| Compound | Case | Functional | Remark | Result |
|---|---|---|---|---|
| bare TiSi2 (C54) (001) | reaction [C5H7O2]* + Ru(tmm)(CO)3 → [C5H7O2]Ru(tmm)(CO)2* + CO (Ru(tmm)(CO)3 = tricarbonyl(trimethylenemethane)ruthenium) at a full inhibitor layer of acetylacetone (enol) (bound by Hacac → C5H7O2* + H*; 2.6 per nm²), less one molecule per cell,, in-plane cell area 1.57 nm² | rev-vdW-DF2//r2SCAN+rVV10 | not checked against measurements; the slab has a lower form | reaction energy (from the separated reactants to the adsorbed products) -0.63 eV |
| NH* + * → H* + N* on Co/Si-terminated CoSi2(110), with * a surface site | - | RPBE//rev-vdW-DF2 | not checked against measurements | reaction energy (each species adsorbed separately) 1.04 eV |